Computed values

Pca2₁ ZrO2 with 6.25% Gd on cation sites, compensated by vacancies on 1.56% of O sites, lattice-matched to the polar phase's (111) plane under -1% biaxial strain, own minimum-energy orientation, cation disorder from a single Zr30Gd2O63 SQS; r2SCAN+rVV10; mean net Bader charge of Gd 2.21 e; mean net Bader charge of Zr 2.68 e; mean net Bader charge of O -1.35 e
non-polar orthorhombic (Pbcn) HfO2 with Gd on 3.12% of the cation sites and Nb on 3.12% of the cation sites, stress-free, one quasi-random Hf30GdNbO64 cell; r2SCAN+rVV10; mean net Bader charge of Gd 2.23 e; mean net Bader charge of Hf 2.74 e; mean net Bader charge of Nb 2.90 e; mean net Bader charge of O -1.36 e
antipolar orthorhombic (Pbca) Hf0.5Zr0.5O2 with Gd on 6.25% of the cation sites and compensating vacancies on 1.56% of the O sites, clamped to the polar phase's (111) plane at +1% biaxial strain, in its own lowest orientation, one quasi-random Hf15Zr15Gd2O63 cell; r2SCAN+rVV10; mean net Bader charge of Gd 2.20 e; mean net Bader charge of Hf 2.73 e; mean net Bader charge of Zr 2.69 e; mean net Bader charge of O -1.36 e
polar orthorhombic (Pca21) HfO2 with Gd on 6.25% of the cation sites and Ta on 6.25% of the cation sites, stress-free, one quasi-random Hf28Gd2Ta2O64 cell; r2SCAN+rVV10; mean net Bader charge of Gd 2.21 e; mean net Bader charge of Hf 2.73 e; mean net Bader charge of Ta 3.04 e; mean net Bader charge of O -1.36 e
Gd,Ce-codoped m-ZrO2 (P21/c), 12.5% Gd and 6.25% Ce per cation site, compensating V_O on 3.12% of O sites, stress-free, Zr26Gd4Ce2O62 SQS supercell, one configuration; r2SCAN+rVV10; mean net Bader charge of Gd 2.21 e; mean net Bader charge of Zr 2.67 e; mean net Bader charge of Ce 2.40 e; mean net Bader charge of O -1.34 e
tetragonal (P42/nmc) HfO2 with Gd on 12.5% of the cation sites and compensating vacancies on 3.12% of the O sites, clamped to the polar phase's (001) plane at -2% biaxial strain, in its own lowest orientation, one quasi-random Hf28Gd4O62 cell; r2SCAN+rVV10 (remark: the tetragonal cell is distorted, and is tetragonal only on average); mean net Bader charge of Gd 2.21 e; mean net Bader charge of Hf 2.73 e; mean net Bader charge of O -1.37 e
Pca2₁ HfO2 with 6.25% Gd on cation sites, compensated by vacancies on 1.56% of O sites, (111) film, biaxial strain ε = +3%, one quasi-random cation arrangement in a Hf30Gd2O63 cell; r2SCAN+rVV10; mean net Bader charge of Gd 2.21 e; mean net Bader charge of Hf 2.73 e; mean net Bader charge of O -1.37 e
monoclinic (P21/c) Hf0.5Zr0.5O2 with Gd on 6.25% of the cation sites, Ga on 6.25% of the cation sites and compensating vacancies on 3.12% of the O sites, stress-free, one quasi-random Hf14Zr14Gd2Ga2O62 cell; r2SCAN+rVV10; mean net Bader charge of Gd 2.21 e; mean net Bader charge of Hf 2.71 e; mean net Bader charge of Zr 2.68 e; mean net Bader charge of Ga 1.99 e; mean net Bader charge of O -1.35 e
Gd,Si-codoped m-ZrO2 (P21/c), 6.25% Gd and 3.12% Si per cation site, compensating V_O on 1.56% of O sites, stress-free, Zr29Gd2SiO63 SQS supercell, one configuration; r2SCAN+rVV10; mean net Bader charge of Gd 2.20 e; mean net Bader charge of Zr 2.68 e; mean net Bader charge of Si 3.30 e; mean net Bader charge of O -1.36 e
ZrO2 + 12.5 at.% Gd + 12.5 at.% Ta (cation basis), orthorhombic Pbca, antipolar, stress-free, Zr24Gd4Ta4O64 SQS supercell, one configuration; r2SCAN+rVV10; mean net Bader charge of Gd 2.20 e; mean net Bader charge of Zr 2.69 e; mean net Bader charge of Ta 3.03 e; mean net Bader charge of O -1.33 e
HfO2 with the monoclinic P21/c structure, Gd acceptors on 6.25% of the cation sublattice, O-site vacancies (1.56%) providing charge compensation, stress-free, Hf30Gd2O63 SQS supercell, one configuration; r2SCAN+rVV10; mean net Bader charge of Gd 2.20 e; mean net Bader charge of Hf 2.72 e; mean net Bader charge of O -1.36 e
orthorhombic Pca2_1 ZrO2 with Gd and Si on 12.5% and 6.25% of the cation sites and compensating V_O on 3.12% of the O sites, stress-free, Zr26Gd4Si2O62 SQS supercell, one configuration; r2SCAN+rVV10 (remark: the polar phase is strongly distorted); mean net Bader charge of Gd 2.22 e; mean net Bader charge of Zr 2.68 e; mean net Bader charge of Si 3.29 e; mean net Bader charge of O -1.37 e
Pca2₁ Hf0.5Zr0.5O2 with 12.5% Gd on cation sites, compensated by vacancies on 3.12% of O sites, (001) film, biaxial strain ε = -2%, one quasi-random cation arrangement in a Hf14Zr14Gd4O62 cell; r2SCAN+rVV10; mean net Bader charge of Gd 2.20 e; mean net Bader charge of Hf 2.71 e; mean net Bader charge of Zr 2.68 e; mean net Bader charge of O -1.36 e
Gd,Ge-codoped m-ZrO2 (P21/c), 6.25% Gd and 3.12% Ge per cation site, compensating V_O on 1.56% of O sites, stress-free, Zr29Gd2GeO63 SQS supercell, one configuration; r2SCAN+rVV10; mean net Bader charge of Gd 2.20 e; mean net Bader charge of Zr 2.68 e; mean net Bader charge of Ge 2.46 e; mean net Bader charge of O -1.34 e
Gd,F-codoped monoclinic Hf0.5Zr0.5O2 (P21/c) with Gd on 6.25% of cation sites and F on 3.12% of anion sites, stress-free, Hf15Zr15Gd2O62F2 SQS supercell, one configuration; r2SCAN+rVV10; mean net Bader charge of Gd 2.21 e; mean net Bader charge of Hf 2.72 e; mean net Bader charge of Zr 2.69 e; mean net Bader charge of O -1.35 e; mean net Bader charge of F -0.81 e
orthorhombic Pca2_1 Hf0.5Zr0.5O2 with Gd and Si on 12.5% and 6.25% of the cation sites and compensating V_O on 3.12% of the O sites, stress-free, Hf13Zr13Gd4Si2O62 SQS supercell, one configuration; r2SCAN+rVV10 (remark: a more distorted form of the stress-free polar phase is lower); mean net Bader charge of Gd 2.22 e; mean net Bader charge of Hf 2.72 e; mean net Bader charge of Zr 2.68 e; mean net Bader charge of Si 3.30 e; mean net Bader charge of O -1.38 e
charge-compensated Gd-doped tetragonal ZrO2 (P42/nmc) with Gd on 12.5% of cation sites and vacancies on 3.12% of O sites, lattice-matched to the polar phase's (111) plane under 0% biaxial strain, own minimum-energy orientation, cation disorder from a single Zr28Gd4O62 SQS; r2SCAN+rVV10 (remark: the tetragonal cell is distorted, and is tetragonal only on average); mean net Bader charge of Gd 2.22 e; mean net Bader charge of Zr 2.69 e; mean net Bader charge of O -1.36 e
tetragonal (P42/nmc) ZrO2 with Gd on 3.12% of the cation sites, Sc on 3.12% of the cation sites and compensating vacancies on 1.56% of the O sites, stress-free, one quasi-random Zr30GdScO63 cell; r2SCAN+rVV10; mean net Bader charge of Gd 2.22 e; mean net Bader charge of Zr 2.70 e; mean net Bader charge of Sc 2.12 e; mean net Bader charge of O -1.35 e
orthorhombic Pca2_1 HfO2 with Gd and Ce on 12.5% and 6.25% of the cation sites and compensating V_O on 3.12% of the O sites, stress-free, Hf26Gd4Ce2O62 SQS supercell, one configuration; r2SCAN+rVV10 (remark: the polar phase is strongly distorted); mean net Bader charge of Gd 2.20 e; mean net Bader charge of Hf 2.73 e; mean net Bader charge of Ce 2.41 e; mean net Bader charge of O -1.36 e
antipolar Pbca Hf0.5Zr0.5O2 co-doped with 12.5% Gd and 6.25% Ce on the cation sublattice and charge-compensated by 3.12% vacancies on the O sublattice, stress-free, Hf13Zr13Gd4Ce2O62 SQS supercell, one configuration; r2SCAN+rVV10 (remark: the antipolar phase is strongly distorted); mean net Bader charge of Gd 2.21 e; mean net Bader charge of Hf 2.72 e; mean net Bader charge of Zr 2.68 e; mean net Bader charge of Ce 2.40 e; mean net Bader charge of O -1.35 e
tetragonal (P42/nmc) Hf0.5Zr0.5O2 co-doped with Gd on 6.25% and Ge on 3.12% of the cation sites, with compensating vacancies on 1.56% of the O sites, stress-free, Zr15Hf14Gd2GeO63 SQS supercell, one configuration; r2SCAN+rVV10; mean net Bader charge of Gd 2.23 e; mean net Bader charge of Hf 2.74 e; mean net Bader charge of Zr 2.69 e; mean net Bader charge of Ge 2.50 e; mean net Bader charge of O -1.36 e